First-principles data

Task: estimate the r2SCAN meta-GGA result for NpPt$_{2}$GeSi [P4/nmm, no. 129].
Answer: magnetization M 0.00 μB/atom

Task: estimate the r2SCAN meta-GGA result for LiRh4SbAs2 [P4/mmm].
Answer: magnetization M 0.00 μB/atom

Task: estimate the r2SCAN meta-GGA result for tetragonal Cu2Ge2Ho [I4/mmm, No. 139] (remark: 4f moments left out).
Answer: magnetization M 0.00 μB/atom

Task: estimate the DFT (PBE) result for lead diiodide [P4$_{2}$/nmc, no. 137].
Answer: magnetization M 0.00 μB/atom

Task: estimate the r2SCAN meta-GGA result for the potassium barium manganese oxide KBaMn$_{2}$O$_{5}$ [Immm, no. 71].
Answer: magnetization M 0.00 μB/atom

Task: estimate the r2SCAN+U result for the sodium samarium vanadium oxide NaSmVO$_{4}$ [P-42$_{1}$m, no. 113] (remark: 4f moments left out).
Answer: magnetization M 0.00 μB/atom

Q: What does r2SCAN+U give for AlVBO$_{4}$ [Cmcm, no. 63]?
A: The magnetization M is 0.00 μB/atom.

Task: estimate the r2SCAN meta-GGA result for the strontium rhodium boride Sr$_{2}$Rh$_{5}$B$_{4}$ [Fmmm, no. 69].
Answer: magnetization M 0.00 μB/atom